Sc2PdCu (P4/mmm), on the lattice of Sc2PdAg by HSE06 -> calculated bandgap energy 0.00 eV
RbTlS (P3m1) by PBEsol -> calculated direct band gap 1.580 eV